DFT results

TASK gives interstitial O near the interface of amorphous Al2O3 on amorphous InGaZn4O7 (5.7 Å into the amorphous InGaZn4O7 from interface 1, bonded to 1 Ga + 2 Zn at charge +1, bonded to 3 Ga at charge -2) (remark: one site in one model; the glass itself may hold the carrier; includes a wider rearrangement of the stack; the defect moves or rebonds away from this site; not converged with the cell's size; its depth differs with its charge; the same calculation in HSE06 missed its lab check) a transition level above valence band of amorphous InGaZn4O7 (0/-2) of 0.62 eV.
TASK gives interstitial F atom in the vicinity of the a-HfO₂/a-InGaZn₄O₇ interface (4.6 Å deep in the amorphous HfO₂ measured from interface #1, number of Hf bonds 2 for charge +1 e and 3 for charge -1 e) (remark: one site in one model; a metastable level in HSE06; includes a wider rearrangement of the stack; the same calculation in HSE06 missed its lab check) a transition level above valence band of amorphous InGaZn4O7 (0/-1) of 0.54 eV.